DFT results

1. amorphous InGaZnO₄ surface with 6.9 OH groups per nm², band of the symmetric Si-O stretch of O bonded to C and Si (mixed with the O-C stretch of CH2 bonded to C and O; Ga-O stretch of O bonded to Ga and Si; one mode per cell) at the reacting site after the step O-H* + Si(OEt)4 → O-Si(OEt)3* + EtOH, in-plane cell area of 1.2 nm²: rev-vdW-DF2 (remark: one small patch, and a learned potential made the glass; the product may have lower forms) avg. bond length (stretching bonds) 1.650 angstrom
2. α-quartz SiO2 (space group P3221), N on O's site next to interstitial H, net spin 1 μB at charge +1 and 0 μB at charge 0: HSE06 + one-dimensional multiphonon theory (remark: such values missed their lab check badly, and real capture can be far faster) direct multiphonon-emission cross section for valence-band hole capture at 300 K, q = 0 5.7e-16 cm², direct multiphonon-emission cross section for valence-band hole capture at 150 K, q = 0 8.5e-16 cm², direct multiphonon-emission cross section for valence-band hole capture at 450 K, q = 0 4.3e-16 cm², direct multiphonon rate coefficient for hole capture at T = 300 K into the defect with initial charge q = 0 3.2e-09 cm³/s, activation energy of the hole capture cross section near 300 K for charge state 0 -0.02 eV
3. single oxygen vacancy co-decorated with H and F near the amorphous Al₂O₃/amorphous SiO₂ heterointerface, distance from interface 1 into the amorphous Al₂O₃: 0.6 Å: r²SCAN (remark: one site in one model; a lower structure may be missing; includes a wider rearrangement of the stack; not checked against measurements) binding energy (positive if bound) relative to free H and F atoms, charge +2 before and after 8.51 eV, energy released on binding free H and F atoms, Fermi level at the valence band maximum of amorphous Al₂O₃ 8.51 eV
4. beta-Ga₂O₃, pair made of a Zr-on-Ga substitution and a native O interstitial, charge +1, on the Ga site with 6 O at 1.94 to 2.07 Å and the O site with 3 Ga at 1.84 to 1.94 Å, atom: O with 1 O at 1.53 Å, 1 Ga at 2.05 Å and 1 Zr at 2.12 Å, part of the defect: r²SCAN ground-state q_Bader(O) -0.66 e